DFT results

When Sc2YAlN4 in Cm (on the lattice of Sc2InAlN4) is calculated with LDA (remark: doubtful: the gap is so narrow that the bands may be crossed or inverted), the calculated lowest direct band-gap energy E_dir is 1.159 eV.